Calculated properties

r2SCAN+rVV10 gives C2H7GdO8S [P-1] a principal component of the electric field gradient at the gadolinium site of 5.53 ×10²¹ V/m², a Gd quadrupolar asymmetry parameter ηQ of 0.48, a magnitude of e²qQ/h at the Gd site of 170 MHz, a frequency of the uppermost Gd NQR line of 88.0 MHz, a principal component of the electric field gradient at the sulfur site of -1.02 ×10²¹ V/m² and a S quadrupolar asymmetry parameter ηQ of 0.91.

r2SCAN+rVV10 predicts that Tl3O(OH) [C2/m] has a principal component of the electric field gradient at the hydrogen site of 4.47 ×10²¹ V/m², a H quadrupolar asymmetry parameter ηQ of 0.03, a magnitude of e²qQ/h at the H site of 0.309 MHz and a frequency of the uppermost H NQR line of 0.234 MHz.